First-principles data

Formula, Case, Method, Remark, Result
wurtzite Al₀.₆₇Sc₀.₃₃N(0001) capacitor with short-circuited Al(111) electrodes, "8 cation planes thick, ordered alloy with zigzag chains of the rarer cation, fcc Al strained to fit the film, abrupt single-domain model, with 1/3 H added for each outermost cation at its top interface, polarized toward the top interface, at the interface that the polarization points away from", r2SCAN+rVV10, not checked against measurements; an electrode reconstructed, areal density of contacts from the film's N to the electrode's Al 10.9 per nm²; shortest length of contacts from the film's N to the electrode's Al 1.92 Å; mean length of contacts from the film's N to the electrode's Al 1.95 Å; areal density of contacts from the film's Sc to the electrode's Al 14.5 per nm²; shortest length of contacts from the film's Sc to the electrode's Al 2.94 Å; mean length of contacts from the film's Sc to the electrode's Al 3.24 Å
a shorted capacitor of wurtzite AlN (0001) between RuAl(110) electrodes, "8 cation planes thick, CsCl-type RuAl strained to fit the film, abrupt single-domain model, at the interface that the polarization points away from", r2SCAN+rVV10, not checked against measurements; the electrode is strained by up to 6.2%; an electrode reconstructed, areal density of contacts from the film's N to the electrode's Al 7.2 per nm²; shortest length of contacts from the film's N to the electrode's Al 1.88 Å; mean length of contacts from the film's N to the electrode's Al 2.01 Å; areal density of contacts from the film's N to the electrode's Ru 9.6 per nm²; shortest length of contacts from the film's N to the electrode's Ru 2.15 Å; mean length of contacts from the film's N to the electrode's Ru 2.29 Å
shorted metal-insulator-metal capacitor with IrAl(110) electrodes and a wurtzite AlN(0001) dielectric, "8 cation planes thick, CsCl-type IrAl strained to fit the film, abrupt single-domain model, at the interface that the polarization points away from", r2SCAN+rVV10, not checked against measurements; the electrode is strained by up to 5.8%, areal density of contacts from the film's N to the electrode's Al 7.2 per nm²; shortest length of contacts from the film's N to the electrode's Al 1.91 Å; mean length of contacts from the film's N to the electrode's Al 1.96 Å; areal density of contacts from the film's N to the electrode's Ir 4.8 per nm²; shortest length of contacts from the film's N to the electrode's Ir 2.20 Å; mean length of contacts from the film's N to the electrode's Ir 2.23 Å
shorted capacitor of wurtzite Al0.67Sc0.33N (0001) on Ti-ended TiN(111) and under Al(111), "8 cation planes thick, ordered alloy with zigzag chains of the rarer cation, rock-salt TiN and fcc Al strained to fit the film, abrupt single-domain model, polarized away from the top interface, at the interface that the polarization points away from", r2SCAN+rVV10, not checked against measurements; the bottom electrode is strained by up to 5.6%; an electrode reconstructed, areal density of contacts from the film's N to the electrode's Al 10.9 per nm²; shortest length of contacts from the film's N to the electrode's Al 1.92 Å; mean length of contacts from the film's N to the electrode's Al 1.94 Å; areal density of contacts from the film's Sc to the electrode's Al 14.5 per nm²; shortest length of contacts from the film's Sc to the electrode's Al 2.96 Å; mean length of contacts from the film's Sc to the electrode's Al 3.26 Å
wurtzite Al₀.₆₇Sc₀.₃₃N(0001) film sandwiched between Al-terminated RuAl(001) electrodes under short-circuit conditions, "8 cation planes thick, ordered alloy with zigzag chains of the rarer cation, CsCl-type RuAl strained to fit the film, abrupt single-domain model, at the interface that the polarization points away from", r2SCAN+rVV10, not checked against measurements; the electrode is strained by up to 5.5%, areal density of contacts from the film's N to the electrode's Al 10.9 per nm²; shortest length of contacts from the film's N to the electrode's Al 1.89 Å; mean length of contacts from the film's N to the electrode's Al 1.98 Å; areal density of contacts from the film's Al to the electrode's Al 4.8 per nm²; shortest length of contacts from the film's Al to the electrode's Al 2.84 Å; mean length of contacts from the film's Al to the electrode's Al 2.85 Å